a-SiO2 (4.1 OH/nm²), band of the torsion of OH bonded to Si (one mode per cell) at the reacting site after the step O-H* + Si(nPr)(OMe)3 → O-Si(nPr)(OMe)2* + MeOH, cell area 1.5 nm² / GGA-PBEsol (remark: not checked against measurements; one small patch, and a learned potential made the glass; the product may have lower forms; less sure, as it couples to atoms that were held) / infrared intensity (per cell, field normal to the surface): 0.4 km/mol
bare Si(001)-2×1, band of the twist of SiH2 bonded to C and Ge (mixed with the rock of CH3 bonded to Si; one mode per cell) at the reacting site after the step SiH3CH3(g) → SiH2CH3* + H* (at neighbouring atoms of two dimers in one row (bare Ge and bare Ge)), cell area 2.4 nm² / GGA-PBEsol (remark: not checked against measurements; the product may have lower forms; rough, from few k-points) / infrared intensity (per cell, summed over both in-plane directions): 49 km/mol